Computed values

Q: What does r²SCAN give for an O atom (bonded to 2 In and 1 Ga; 3.90 Å from the defect) (the lower in shift of 2 such) at interstitial H (charge -1; as H on metal; nearest metals Ga at 1.5 Å, In at 3.0 Å, Ga at 3.2 Å, Ga at 3.4 Å and Ga at 3.5 Å) in amorphous InGaZnO4 of low density (4.75 g/cm³) (remark: not checked against measurements; a learned potential made the glass; usually not the lowest form at this charge; without the cell's charged background, about 0.2 eV higher per unit of positive charge; with the core hole its sign may differ)?
A: The initial-state O 1s binding energy relative to the average for oxygen in the defect-free film is -0.53 eV and the initial-state contribution to the O 1s binding energy shift, referenced to the same atom with no defect present is -0.05 eV.